{"formula": "amorphous GeS2", "case": "one Xe atom, at one cell's bottleneck, centred 2.59 Å from the nearest atom of the undisturbed glass, closest contact Xe to S 3.30 Å, at the transition state", "xc": "r²SCAN+rVV10", "remark": "a learned potential made the glass; the top is approximate, as no saddle converged", "Bader atomic charge Q(Xe) [e]": 0.03, "displacement of the most displaced atom of the amorphous host [Å]": 0.87, "deformation energy of the glass [eV]": 0.57}
{"formula": "amorphous Si28B24N54C8H10 cell representing SiBCN with 8 at.% H", "case": "one Xe atom, solute at rest in its lowest-energy site in one amorphous cell, centred 3.09 Å from the nearest atom of the solute-free host, minimum solute–host separation r(Xe–H) = 3.10 Å", "xc": "r²SCAN+rVV10", "remark": "the glass is a bond-switching model", "Bader atomic charge Q(Xe) [e]": 0.01, "displacement of the most displaced atom of the amorphous host [Å]": 0.02, "deformation energy of the glass [eV]": 0.00}